Calculated properties

*CH3CH2I → *C2H5 + *I on Mo(110) predosed with chlorine to 8.9 atoms nm⁻², 1.12 nm² cell; RPBE//rev-vdW-DF2 (remark: the layer rearranges into a higher form than its reference, and a lower one may exist; the barrier may be too high, as the path starts above the reactants' lowest state; the saddle is mainly another motion than the bond's breaking); reverse activation barrier from the separately adsorbed products: 0.62 eV
the reaction BH3* + F* → BH2* + HF* on Ru(0001) precovered with 11.8 F per nm², 1.02 nm² cell; optB88-vdW//rev-vdW-DF2 (remark: the same calculation in rev-vdW-DF2 missed its lab check on clean surfaces' barriers; an adsorbed state may be short-lived; only an estimate, as no saddle converged); reverse activation barrier from the separately adsorbed products: 2.42 eV